Task: estimate the HSE06 ΔSCF on r²SCAN geometries result for a Ga atom (with a share of the trapped electrons; neighbours O at 1.89, 1.91 and 2.01 Å; nearest metal Ga at 2.60 Å; 1.58 Å from the defect) at an O vacancy with one H 2.1 Å away (charge -1; as H on metal; the missing O was bonded to 1 In and 2 Ga; the metals nearest to the vacant site are Ga at 1.6 Å, Ga at 1.6 Å, In at 2.3 Å, Ga at 3.5 Å and Ga at 3.8 Å) in amorphous mixed oxide of indium, gallium and zinc in the atomic proportions 2:3:1 (remark: not checked against measurements; a learned potential made the glass; metals trap two of the electrons, and in HSE06 such forms are almost never as stable as charge +1; without the cell's charged background, about 0.2 eV higher per unit of positive charge).
Answer: ΔEB(Ga 2p) with respect to the pristine-film Ga average 0.00 eV